Computed values

formula & space group & theory & result \\
\hline
MgCaScIn & F-43m & HSE06 & volume per atom 25.4 Å3/atom \\
TiTa₇ & P4/mmm & HISS & average DOS within approximately ±0.2 eV of the Fermi level 1.121 states/eV per atom \\